DFT results

At the PET-OMat-S (machine-learned potential) level, La2Ni3Si2 (No. 12) (remark: without LO-TO splitting) shows a highest optical phonon frequency at Γ of 363 cm⁻¹.